First-principles data

We ran r2SCAN on Cd1 Co2 Fe1 [P4/mmm] and found that its net spin moment is 1.63 Bohr magnetons per atom.
We ran HSE06 on MnRu5Co6 [Cmmm] (on the lattice of MnFe5Co6) and found that its net spin moment is 1.31 Bohr magnetons per atom.